Computed values

## InGaZnO4 (space group P2/m, No. 10), Si-O pair (Si_Ga–O_i), Ga and Zn ordered in rows, charge +1, on the O site with 1 Ga at 1.94 Å and 3 In at 2.21 to 2.23 Å, atom: Zn with 5 O at 1.94 to 2.41 Å, 3.1 Å from the defect
PBEsol ΔSCF on r2SCAN geometries results
remark: such values missed their lab check, which had only other elements
Zn 2p core-level shift relative to the perfect crystal: 0.49 eV